We ran r2SCAN, with independent particles on Ni3CoO7 [P-1] (gap: HSE06, wavelength: 365, period: 100, width: 30, height: 150) and found that its Re(ñ) of the film at 365 nm is 2.38 and its optical constant k of the film at 365 nm is 2.16.